Formula  Case  Functional  Kinetic energy of the struck atom (at 77.41 fs) [eV]  Kinetic energy of the struck atom (at 116.74 fs) [eV]  Kinetic energy of the struck atom (at 174.71 fs) [eV]  Kinetic energy of the struck atom (at 260.64 fs) [eV]  Kinetic energy of the struck atom (at 394.69 fs) [eV]  Kinetic energy of the struck atom (at 589.69 fs) [eV]
Sb2Te3  lattice Te atom given an initial recoil energy, tetradymite structure, PKA bonded to 3 Sb, 140-atom supercell at 0 K, r2SCAN+rVV10 lattice, recoil about 3° off a bond axis, pointing toward that neighbour, 3° from the nearest bond direction, 53° from the c axis, impact parameter 0.2 Å with the Sb atom 3.0 Å ahead, single trajectory at 35.7 eV recoil energy  r2SCAN molecular dynamics  0.64  0.53  0.73  0.48  0.20  0.19